First-principles data

cubic diamond (C), copper interstitial (Cuᵢ), net charge: -2, unpaired electrons: 1, free-carrier scattering omitted; PBEsol (partly with r2SCAN force constants) + T-matrix and Boltzmann transport (remark: the same calculation in r2SCAN missed its lab check on dopants that give free carriers; leaves out scattering by the defect's spin or reorientation; from a small supercell, whose images affect the defect strongly); defect concentration at which κ_latt(300 K) is 10% below its defect-free value 6.2e+17 cm⁻³; defect concentration at which κ_latt(300 K) is 50% below its defect-free value 9.8e+18 cm⁻³
interstitial O near the interface of amorphous Al2O3 on monolayer MoS2, 2.1 Å into the amorphous Al2O3 from interface 1, bonded to 1 Al + 1 O at charge +2, bonded to 2 Al + 1 H at charge -2; HSE06+D3(BJ) (remark: one site in one model; shallow levels aren't counted; includes a wider rearrangement of the stack; the defect moves or rebonds away from this site); stable charge q (EF at the ML MoS₂ VBM) 2 e; net charge of the most stable defect state when the Fermi level is aligned with the CBM of the MoS₂ monolayer -2 e
Bi-doped In₂O₃ (Ia-3, 9.5×10²⁰ cm⁻³, 3.12% of In sites substituted), neutral dopant in a periodic supercell, site coordinated by 6 O, undoped r2SCAN lattice parameters, site symmetry -3, without SOC; HSE06 on r2SCAN geometries (remark: not checked against measurements); calculated band gap Eg of the undoped host 2.587 eV
ferroelectric Pca2_1 Hf₀.₅Zr₀.₅O₂(001) film sandwiched between Ti-terminated TiN(111) electrodes under short-circuit conditions, single-domain ordered alloy with 8 cation layers, abrupt contacts to rock-salt TiN strained to the film's lattice, zero of polarization at cubic fluorite, polarized toward the top contact, where 1/2 N is added per outermost cation; PBEsol on r2SCAN+rVV10 geometries (remark: not checked against measurements; a band edge is near the Fermi level in r2SCAN+rVV10, so carriers may spill into the film; electrons in the film probably pin an interface's barrier; the reference film became distorted at an interface); change in electron barrier height at the top interface relative to the stoichiometric interface -0.07 eV
a-InGaZnO (In:Ga:Zn = 10:1:1), O atom (bonded to 3 In; to 4 In without the defect; 2.51 Å from the defect) at an O vacancy holding two H (charge +2; as one H on metal and a hydroxyl; the missing O was bonded to 2 In and 1 Ga; nearest metals Ga at 1.8 Å, In at 2.0 Å, In at 2.3 Å, In at 3.2 Å and In at 3.5 Å); LAK on r2SCAN geometries (remark: such values missed their lab check; a learned potential made the glass); electric quadrupole coupling constant C_Q of the O-17 nucleus 5.02 MHz
reaction Ni(CH2CHCH2)(Cp)* → Ni(CH2CHCH)(Cp)* + H* on Al-terminated Ni2Al3(10-11); r2SCAN+rVV10//rev-vdW-DF2 (remark: this method puts whole depositions too far uphill); ΔE_rxn (species adsorbed separately) -2.32 eV
layer of adsorbed OH on the Al/Cu-terminated (001) facet of η2-CuAl (lattice axes ordered b < c < a), in-plane cell area 1.23 nm²; optB88-vdW//rev-vdW-DF2 (remark: not checked against measurements; the surface itself rearranges; may be far too high, as forms that rebuild the surface were set aside); mean energy of formation per adsorbate from H₂O(g) and H₂(g) at 10.6 per nm² -1.47 eV
2H-AlN, gallium-vacancy pair (GaAl–VAl), charge -2, spin 1/2, about Cs symmetry, nucleus: Al with 4 N at 1.88 to 1.90 Å, 4.6 Å from the atom with the most spin, mean of 2 alike; PBEsol on HSE06 geometries (remark: the isotropic part lacks core polarization); ²⁷Al isotropic hyperfine coupling constant -0.42 MHz; ²⁷Al dipolar hyperfine coupling b (A∥ = a_iso + 2b) 1.19 MHz
O vacancy near the amorphous ZrO₂/amorphous SiO₂ interface, 1.3 Å into a-ZrO₂ from interface 2, 3 Zr neighbors (EF = E_VBM of a-ZrO₂, μ set by O₂ molecules); r²SCAN (remark: one site in one model; not checked against measurements); defect formation energy E_f for q = +1 2.60 eV; defect formation energy E_f for q = 0 5.66 eV
alpha-quartz SiO₂ (No. 154), magnesium-sodium pair (Mg_Si–Naᵢ), charge 0, spin 1/2, about C1 symmetry, nucleus: O with 2 Si at 1.62 Å, 4.82 Å from the atom with the most spin; PBEsol on HSE06 geometries; isotropic hyperfine interaction with the oxygen-17 nucleus -9.34 MHz; anisotropic ¹⁷O hyperfine coupling constant b (A∥ = a + 2b) -3.39 MHz; ¹⁷O quadrupole coupling constant -4.96 MHz; net unpaired spin inside the atomic Voronoi polyhedron 0.021 electrons
elementary step *NO → *N + *O on Ir(100); rev-vdW-DF2 (remark: not checked against measurements); ΔE_rxn (species adsorbed separately) -0.66 eV
zinc-blende-type AlN alloyed with Mg and Ge at cation fractions of 8.33% and 8.33%, respectively, σ = 0, single SQS configuration, Al₄₀Mg₄Ge₄N₄₈; PBEsol (remark: not checked against measurements); energy relative to the wurtzite-type (B4) structure 25.3 meV per formula unit
amorphous In-Ga-Zn oxide (In:Ga:Zn = 1:2:1), O atom (bonded to 2 Ga and 1 Zn; 3.70 Å from the defect) at interstitial H (charge +1; as a hydroxyl; nearest metals In at 2.6 Å, Zn at 2.7 Å, In at 2.8 Å, Zn at 2.9 Å and In at 3.0 Å); LAK on r2SCAN geometries (remark: such values missed their lab check; a learned potential made the glass); electric quadrupole coupling constant C_Q of the O-17 nucleus 4.47 MHz
p(2×2) asymmetric-dimer phase of clean Si₀.₅Ge₀.₅(100), O atom (in CO; bonded to C) of reacted Mo(CO)6 (split into C5MoO5 (on Ge and Si) and CO (on Si)), surface coverage 0.82 nm⁻²; r2SCAN on r2SCAN+rVV10 geometries (remark: one random arrangement of the alloy; other products may be lower; less sure, as electrons probably drifted into a level that the hole pulls down); final-state partial charge on O from Bader analysis, including the charge of the core hole -0.69 e; ΔN_Bader of the adsorbate (core-hole state minus ground state, overestimates charge transfer) 0.75
amorphous In-Zn mixed oxide with a molar In-to-Zn ratio of 1:1, In atom (bonded to 5 O at 2.09 to 2.24 Å), quenched, defect-free, sample ID 7; HSE06 on r2SCAN geometries (remark: such values missed their lab check, which had only other elements; a learned potential made the glass); C_Q (e²qQ/h) of ¹¹⁵In 242 MHz
HfSiO₄ (No. 141), boron-nitrogen pair (BSi–NO), charge +3, spin 1/2, about C1 symmetry, nucleus: N with 1 O at 1.17 Å, part of the defect and with the most spin; r2SCAN on HSE06 geometries (remark: in a test radical the isotropic part was over 25% off the all-electron value); isotropic ¹⁴N hfcc 36.1 MHz; ¹⁴N anisotropic hyperfine constant b (A∥ = a + 2b) 43.0 MHz